Calculated properties

We ran rev-vdW-DF2//r²SCAN+rVV10 on the etch step (*O)3Si(OCH3) + HCl(g) → (*O)2SiCl(OCH3) + *OH (HCl breaking the Si-O back bond) on α-cristobalite SiO2(101) with a surface OCH3 density of 4.9 nm⁻² (1.63 nm² cell) (remark: r2SCAN+rVV10 missed its lab check on barriers) and found that its activation energy Ea with respect to the adsorbed reactant state is 1.48 eV, its relative TS energy (separated reactants = 0) is 1.12 eV, its reverse activation barrier is 0.00 eV and its effective barrier (largest energy rise from an earlier to a later state along the pathway) is 1.48 eV.